Calculated properties

Calculations on Nb$_5$B$_2$P in No. 140 with GGA-PBEsol yield a formation energy per atom of -0.84 eV per atom.
With DFT-LDA, we obtain for the (110) surface of BaGeAs$_2$ in No. 122 (slab thickness = 13.2 Å) an electron affinity χ of 3.39 eV.
Calculations on the (10-10) surface of Nb in P63/mmc (14.1 Å film) with vdW-DF3-opt1 yield a N(E) within ~0.2 eV of E$_F$ of 1.107 states/eV per atom.
With r²SCAN, we obtain for the (100) surface of intermetallic MgLaPd$_2$Zn in No. 119 (slab thickness = 6.0 Å) an E$_{surf}$ of 1.13 J m-2.
Calculations on a (100) film of Fe2Pd3Ni (about 12 Å thick ({112} on the underlying tetragonal axes)) with GGA-PBEsol yield a net magnetization of 1.33 μ_B/atom.
Calculations on K$_7$RbPd$_4$S$_4$Se$_4$ in No. 1 with HSE yield a calculated bandgap energy of 2.01 eV.
Calculations on the (110) surface of copper hafnium sulfide (Cu$_2$HfS$_3$) in No. 12 (slab thickness = 3.6 Å) with SOGGA yield a VBM depth below vacuum of 5.39 eV.
Calculations on a neutral Sn self-interstitial in sodium tin bromide (Na$_2$SnBr$_4$) in No. 65 (28 atoms per supercell) with HSE yield a maximum displacement of a host atom from its unrelaxed position of 4.138 angstrom.
With HSE, we obtain for a (100)-oriented film of K$_2$MgGeSe$_4$ (around 12 Å in thickness, indices relative to the ordered structure's axes, outermost Se exchanged for Te) a calculated min. direct gap of 2.572 eV.
With r²SCAN, we obtain for the (11$\bar{2}$0) surface of intermetallic CoCu$_2$Al$_3$ in No. 156 (slab thickness = 8.2 Å) a vacuum work function of 4.23 eV.
Calculations on ScHfRhZn in P4mm with GGA-PBEsol yield a bulk modulus B$_0$ of 121 GPa.
With N12, we obtain for neutral Al on the Mn site in intermetallic MnCoPtAl in No. 216 (32 atoms per supercell) a N(E) within ~0.4 eV of E$_F$ of 0.383 states/eV per atom, a degree of spin polarisation around E$_F$ of 10.59 %, a net spin magnetic moment per cell of 35.99 μ_B and a maximum site-projected spin moment of 3.362 μ_B.
Calculations on the (100) surface of intermetallic Mg$_4$ZnIn$_5$ in No. 2 (slab thickness = 10.1 Å) with HSE yield a N(E) within ~0.2 eV of E$_F$ of 0.321 states/eV per atom.
Calculations on a neutral Ga monovacancy (site 3 of 5) in InGa$_5$N$_5$Sb in No. 156 (36-atom host supercell, chemical potentials taken from the elemental phases) with r2SCAN+SOC (remark: doubtful: it includes the strain energy of another functional's geometry) yield a defect formation enthalpy ΔH$_f$ of 6.72 eV.
With HSE, we obtain for Mg2Ru2Sn in P4/mbm (remark: doubtful: it includes the strain energy of another functional's geometry) a formation energy per atom of -0.14 eV per atom.
Calculations on the (101) surface of La5YAg4 in P4/mmm (11.0 Å film) with r2SCAN+rVV10+SOC yield a N(E) within ~0.2 eV of E$_F$ of 1.113 states/eV per atom.